Mo2WS2Se4 (Cm), uniaxial strain ∥ [010]: +2.4% by PET-MAD-S 1.6+D3(BJ) (machine-learned potential) => E(ε) − E(0) 6.705 meV/atom, uniaxial stress (tension positive) 4.358 GPa